Simulation summary

With r2SCAN+rVV10, we obtain for Ba2RhAg in R3m a plasma frequency of 1.81 eV, a rms Fermi velocity of 4.33 ×10⁵ m/s, a resistivity times mean free path of 68.8 ×10⁻¹⁶ Ω m², a lowest plasma frequency of 1.56 eV, a highest plasma frequency of 2.22 eV and a resistivity times mean free path along best axis of 48.5 ×10⁻¹⁶ Ω m².

With r2SCAN+rVV10, we obtain for In₃SbS₂ in Pmn2₁, no. 31 a plasma frequency of 4.63 eV, a rms Fermi velocity of 8.15 ×10⁵ m/s, a resistivity times mean free path of 20.1 ×10⁻¹⁶ Ω m², a lowest plasma frequency of 3.17 eV, a highest plasma frequency of 5.31 eV and a resistivity times mean free path along best axis of 15.3 ×10⁻¹⁶ Ω m².

Calculations on SrAgZn₁₁ in C2/m, no. 12 with DFT (r2SCAN) yield a plasma frequency of 5.85 eV, a rms Fermi velocity of 7.89 ×10⁵ m/s, a resistivity times mean free path of 12.4 ×10⁻¹⁶ Ω m², a lowest plasma frequency of 5.02 eV, a highest plasma frequency of 6.88 eV and a resistivity times mean free path along best axis of 10.2 ×10⁻¹⁶ Ω m².

With DFT (r2SCAN), we obtain for TiMn₂B₂ in I4/mmm, no. 139 a plasma frequency of 2.99 eV, a rms Fermi velocity of 2.36 ×10⁵ m/s, a resistivity times mean free path of 13.9 ×10⁻¹⁶ Ω m², a lowest plasma frequency of 2.74 eV, a highest plasma frequency of 3.43 eV and a resistivity times mean free path along best axis of 10.5 ×10⁻¹⁶ Ω m².

Calculations on Co₂SbAs in Pmma, no. 51 with DFT (r2SCAN) yield a plasma frequency of 2.95 eV, a rms Fermi velocity of 3.29 ×10⁵ m/s, a resistivity times mean free path of 19.9 ×10⁻¹⁶ Ω m², a lowest plasma frequency of 2.64 eV, a highest plasma frequency of 3.13 eV and a resistivity times mean free path along best axis of 16.9 ×10⁻¹⁶ Ω m².

Calculations on PrB₄ in P4/mbm, no. 127 with DFT (r2SCAN) yield a plasma frequency of 2.85 eV, a rms Fermi velocity of 6.05 ×10⁵ m/s, a resistivity times mean free path of 39.0 ×10⁻¹⁶ Ω m², a lowest plasma frequency of 2.56 eV, a highest plasma frequency of 3.36 eV and a resistivity times mean free path along best axis of 27.8 ×10⁻¹⁶ Ω m².

Calculations on Mg₅Bi in R32, no. 155 with DFT (r2SCAN) yield a plasma frequency of 5.85 eV, a rms Fermi velocity of 7.91 ×10⁵ m/s, a resistivity times mean free path of 12.4 ×10⁻¹⁶ Ω m², a lowest plasma frequency of 5.67 eV, a highest plasma frequency of 6.19 eV and a resistivity times mean free path along best axis of 11.6 ×10⁻¹⁶ Ω m².

With DFT (r2SCAN), we obtain for Ca₃Ni₄P₄ in Immm, no. 71 a plasma frequency of 3.58 eV, a rms Fermi velocity of 3.74 ×10⁵ m/s, a resistivity times mean free path of 15.0 ×10⁻¹⁶ Ω m², a lowest plasma frequency of 3.21 eV, a highest plasma frequency of 4.19 eV and a resistivity times mean free path along best axis of 11.3 ×10⁻¹⁶ Ω m².

With DFT (r2SCAN), we obtain for In₃Ga₄Sn in Pmmn, no. 59 a plasma frequency of 6.43 eV, a rms Fermi velocity of 9.32 ×10⁵ m/s, a resistivity times mean free path of 11.9 ×10⁻¹⁶ Ω m², a lowest plasma frequency of 5.32 eV, a highest plasma frequency of 7.38 eV and a resistivity times mean free path along best axis of 9.41 ×10⁻¹⁶ Ω m².

Calculations on Nb6WSn in Pm-3 with DFT (r2SCAN) yield a plasma frequency of 3.00 eV, a rms Fermi velocity of 3.30 ×10⁵ m/s and a resistivity times mean free path of 19.0 ×10⁻¹⁶ Ω m².

Calculations on Am₂ON in R-3m, no. 166 with DFT (r2SCAN) yield a plasma frequency of 2.32 eV, a rms Fermi velocity of 2.34 ×10⁵ m/s, a resistivity times mean free path of 22.0 ×10⁻¹⁶ Ω m², a lowest plasma frequency of 1.99 eV, a highest plasma frequency of 2.47 eV and a resistivity times mean free path along best axis of 19.3 ×10⁻¹⁶ Ω m².

With DFT (r2SCAN), we obtain for CuAuSe₃ in Pnma, no. 62 a plasma frequency of 1.13 eV, a rms Fermi velocity of 1.82 ×10⁵ m/s, a resistivity times mean free path of 79.2 ×10⁻¹⁶ Ω m², a lowest plasma frequency of 0.60 eV, a highest plasma frequency of 1.37 eV and a resistivity times mean free path along best axis of 54.7 ×10⁻¹⁶ Ω m².

Calculations on Ca₃PtAl₃ in C2/m, no. 12 with DFT (r2SCAN) yield a plasma frequency of 3.54 eV, a rms Fermi velocity of 4.62 ×10⁵ m/s, a resistivity times mean free path of 19.9 ×10⁻¹⁶ Ω m², a lowest plasma frequency of 2.19 eV, a highest plasma frequency of 5.16 eV and a resistivity times mean free path along best axis of 10.4 ×10⁻¹⁶ Ω m².

With DFT (r2SCAN), we obtain for La₃Ir₃Ga₂ in Cmcm, no. 63 a plasma frequency of 2.76 eV, a rms Fermi velocity of 3.76 ×10⁵ m/s, a resistivity times mean free path of 26.3 ×10⁻¹⁶ Ω m², a lowest plasma frequency of 1.66 eV, a highest plasma frequency of 3.59 eV and a resistivity times mean free path along best axis of 15.9 ×10⁻¹⁶ Ω m².

With DFT (r2SCAN), we obtain for Ca₂Cu₇Al₁₂ in P-3, no. 147 a plasma frequency of 4.65 eV, a rms Fermi velocity of 6.70 ×10⁵ m/s, a resistivity times mean free path of 16.2 ×10⁻¹⁶ Ω m², a lowest plasma frequency of 4.15 eV, a highest plasma frequency of 5.52 eV and a resistivity times mean free path along best axis of 11.7 ×10⁻¹⁶ Ω m².

Calculations on La₂Pt₃Cu in Fmmm, no. 69 with DFT (r2SCAN) yield a plasma frequency of 3.16 eV, a rms Fermi velocity of 3.70 ×10⁵ m/s, a resistivity times mean free path of 20.5 ×10⁻¹⁶ Ω m², a lowest plasma frequency of 3.07 eV, a highest plasma frequency of 3.31 eV and a resistivity times mean free path along best axis of 17.5 ×10⁻¹⁶ Ω m².

With DFT (r2SCAN), we obtain for Mg₅Au₂In₄ in Pbam, no. 55 a plasma frequency of 6.09 eV, a rms Fermi velocity of 9.67 ×10⁵ m/s, a resistivity times mean free path of 13.6 ×10⁻¹⁶ Ω m², a lowest plasma frequency of 5.37 eV, a highest plasma frequency of 7.31 eV and a resistivity times mean free path along best axis of 10.3 ×10⁻¹⁶ Ω m².

With DFT (r2SCAN), we obtain for Sc₃NiPt₂In₃ in P-62m, no. 189 a plasma frequency of 3.89 eV, a rms Fermi velocity of 3.74 ×10⁵ m/s, a resistivity times mean free path of 13.9 ×10⁻¹⁶ Ω m², a lowest plasma frequency of 3.03 eV, a highest plasma frequency of 5.20 eV and a resistivity times mean free path along best axis of 8.31 ×10⁻¹⁶ Ω m².

With DFT (r2SCAN), we obtain for CaMg6Ag6 in Immm a plasma frequency of 5.74 eV, a rms Fermi velocity of 7.88 ×10⁵ m/s, a resistivity times mean free path of 12.8 ×10⁻¹⁶ Ω m², a lowest plasma frequency of 5.41 eV, a highest plasma frequency of 6.28 eV and a resistivity times mean free path along best axis of 11.0 ×10⁻¹⁶ Ω m².

Calculations on Mg₂MoB₆ in P6/mmm, no. 191 with DFT (r2SCAN) yield a plasma frequency of 3.76 eV, a rms Fermi velocity of 6.24 ×10⁵ m/s, a resistivity times mean free path of 22.6 ×10⁻¹⁶ Ω m², a lowest plasma frequency of 2.48 eV, a highest plasma frequency of 5.48 eV and a resistivity times mean free path along best axis of 10.8 ×10⁻¹⁶ Ω m².

Calculations on Ni₂PtGe in P4/mmm, no. 123 with DFT (r2SCAN) yield a plasma frequency of 2.57 eV, a rms Fermi velocity of 3.00 ×10⁵ m/s, a resistivity times mean free path of 23.0 ×10⁻¹⁶ Ω m², a lowest plasma frequency of 2.41 eV, a highest plasma frequency of 2.64 eV and a resistivity times mean free path along best axis of 22.6 ×10⁻¹⁶ Ω m².

Calculations on FeNi₅ in C2/m, no. 12 with DFT (r2SCAN) yield a plasma frequency of 6.41 eV, a rms Fermi velocity of 4.41 ×10⁵ m/s, a resistivity times mean free path of 7.00 ×10⁻¹⁶ Ω m², a lowest plasma frequency of 5.80 eV, a highest plasma frequency of 7.15 eV and a resistivity times mean free path along best axis of 4.95 ×10⁻¹⁶ Ω m².

With r2SCAN+rVV10, we obtain for Y₅BiSe₄ in C2/m, no. 12 a plasma frequency of 4.09 eV, a rms Fermi velocity of 5.80 ×10⁵ m/s, a resistivity times mean free path of 18.1 ×10⁻¹⁶ Ω m², a lowest plasma frequency of 3.49 eV, a highest plasma frequency of 4.61 eV and a resistivity times mean free path along best axis of 14.9 ×10⁻¹⁶ Ω m².

Calculations on CaIrCu in Imma with DFT (r2SCAN) yield a plasma frequency of 4.19 eV, a rms Fermi velocity of 4.41 ×10⁵ m/s, a resistivity times mean free path of 13.9 ×10⁻¹⁶ Ω m², a lowest plasma frequency of 3.03 eV, a highest plasma frequency of 5.59 eV and a resistivity times mean free path along best axis of 8.67 ×10⁻¹⁶ Ω m².

With DFT (r2SCAN), we obtain for MgAg₂Au₂ in C2/m, no. 12 a plasma frequency of 8.08 eV, a rms Fermi velocity of 12.8 ×10⁵ m/s, a resistivity times mean free path of 9.74 ×10⁻¹⁶ Ω m², a lowest plasma frequency of 7.71 eV, a highest plasma frequency of 8.58 eV and a resistivity times mean free path along best axis of 8.65 ×10⁻¹⁶ Ω m².

Calculations on Cu2PdTe6 in P-31m with r2SCAN+rVV10 yield a plasma frequency of 5.61 eV, a rms Fermi velocity of 7.75 ×10⁵ m/s, a resistivity times mean free path of 13.1 ×10⁻¹⁶ Ω m², a lowest plasma frequency of 5.39 eV, a highest plasma frequency of 6.02 eV and a resistivity times mean free path along best axis of 11.8 ×10⁻¹⁶ Ω m².

With DFT (r2SCAN), we obtain for CaNi3Sn2 in P63/mmc a plasma frequency of 4.62 eV, a rms Fermi velocity of 5.59 ×10⁵ m/s, a resistivity times mean free path of 13.9 ×10⁻¹⁶ Ω m², a lowest plasma frequency of 1.93 eV, a highest plasma frequency of 5.49 eV and a resistivity times mean free path along best axis of 10.3 ×10⁻¹⁶ Ω m².

With DFT (r2SCAN), we obtain for ZnGaAl₄ in Cmcm, no. 63 a plasma frequency of 8.40 eV, a rms Fermi velocity of 11.2 ×10⁵ m/s, a resistivity times mean free path of 8.17 ×10⁻¹⁶ Ω m², a lowest plasma frequency of 8.17 eV, a highest plasma frequency of 8.69 eV and a resistivity times mean free path along best axis of 7.57 ×10⁻¹⁶ Ω m².

With DFT (r2SCAN), we obtain for Ta₂RhPt in Cmmm, no. 65 a plasma frequency of 6.85 eV, a rms Fermi velocity of 6.69 ×10⁵ m/s, a resistivity times mean free path of 7.31 ×10⁻¹⁶ Ω m², a lowest plasma frequency of 6.77 eV, a highest plasma frequency of 6.92 eV and a resistivity times mean free path along best axis of 6.93 ×10⁻¹⁶ Ω m².

Calculations on LaPd₄Si₁₂ in Im-3, no. 204 with DFT (r2SCAN) yield a plasma frequency of 3.85 eV, a rms Fermi velocity of 4.31 ×10⁵ m/s and a resistivity times mean free path of 16.1 ×10⁻¹⁶ Ω m².

Calculations on YbGa6 in P4/nbm with DFT (r2SCAN) yield a plasma frequency of 4.45 eV, a rms Fermi velocity of 6.55 ×10⁵ m/s, a resistivity times mean free path of 17.2 ×10⁻¹⁶ Ω m², a lowest plasma frequency of 2.90 eV, a highest plasma frequency of 5.05 eV and a resistivity times mean free path along best axis of 13.6 ×10⁻¹⁶ Ω m².

Calculations on Y₂RuZn in Fm-3m, no. 225 with DFT (r2SCAN) yield a plasma frequency of 4.78 eV, a rms Fermi velocity of 5.57 ×10⁵ m/s and a resistivity times mean free path of 12.4 ×10⁻¹⁶ Ω m².